{"formula": "ScAu2Zn", "sg": "P4/mmm", "xc": "GGA-PBEsol", "V/N [Å3/atom]": 17.1}
{"formula": "Ca4SnAs7", "sg": "Cm, monoclinic", "xc": "r²SCAN", "V/N [Å3/atom]": 23.6}
{"formula": "Cs3NaSe", "sg": "Pm-3m, cubic", "xc": "PET-MAD-S 1.6 (machine-learned potential)", "V/N [Å3/atom]": 70.7}
{"formula": "ZrVAg", "sg": "P4/nmm, tetragonal", "xc": "r²SCAN", "V/N [Å3/atom]": 17.8}